According to r2SCAN+rVV10, ClF3 on Si(100)-(2×1) with each dimer atom capped by a single Cl (0.85 intact molecules per nm²) (remark: at best metastable, as a reacted form is lower in r2SCAN+rVV10) has a closest nonbonded contact between adsorbate F and surface Cl of 3.17 Å and a maximum adsorption-induced Cl–F bond length change of 0.004 Å.